Calculated properties

tetragonal Ba3Sc2Cu2O5S2 in I4/mmm, tetragonal
functional: r²SCAN
electron effective mass: 0.46 m₀

trigonal Al3PAs2 in P3m1, trigonal
functional: LAK
electron effective mass: 0.41 m₀

cubic MgIn2ZnF6 in Fm-3m, cubic
functional: r²SCAN
electron effective mass: 0.43 m₀

tetragonal Rb2PI5 in I4mm, tetragonal
functional: r²SCAN
electron effective mass: 0.54 m₀

Sr2IrH5 in I4mm
functional: mBEEF
electron effective mass: 0.85 m₀

monoclinic BaMgB2O5 in C2, monoclinic
functional: AK13
remark: doubtful
electron effective mass: 2.07 m₀

rhombohedral Zn4SSe2Te in R3m, rhombohedral
functional: HISS+SOC
electron effective mass: 0.16 m₀

rhombohedral silver orthotellurate in R-3, rhombohedral
functional: HSE06
remark: doubtful: it relaxed to a cell whose proportions differ from the given one's by over 8%
electron effective mass: 0.49 m₀